single Na atom on freestanding pristine graphene, relaxed adsorption geometry
functional: r²SCAN+rVV10
remark: the spin state depends on the k-mesh
Hirshfeld moment of Na: 0.00 μB
net spin moment: 0 μB

single Na atom on freestanding monolayer 1H-MoS₂ with a top-and-bottom S pair both substituted by O, relaxed adsorption geometry
functional: r²SCAN+rVV10
remark: the spin state depends on the k-mesh
Hirshfeld moment of Na: 0.00 μB
net spin moment: 1 μB

Na (single atom) / free-standing pristine 1L InSe, relaxed adsorption geometry
functional: r²SCAN+rVV10
remark: the spin state depends on the k-mesh
Hirshfeld moment of Na: 0.02 μB
net spin moment: 1 μB

single Na adatom on a free-standing pristine 1H-MoSe₂ monolayer, relaxed adsorption geometry
functional: r²SCAN+rVV10
remark: the spin state depends on the k-mesh
Hirshfeld moment of Na: 0.00 μB
net spin moment: 1 μB